DFT results

With PET-OMat-S (machine-learned potential), we obtain for CdMnSSe (R3m, #160) (remark: not the ground state) a volume of 20.6 Å³/atom.
Calculations on an atomically thin sheet of ZrS2 (+0.75% uniaxial strain along a shortest lattice vector) with WC yield an ionization energy of 6.38 eV.
With DFT (PBEsol), we obtain for MnTiO3-II (-1.5% biaxial strain in the (0001) plane) a strain normal to the (0001) plane of 1.511 %.
With rev-vdW-DF2, we obtain for Sr2ZrRuO6 (I4/m, #87) a computed band gap of 0.00 eV.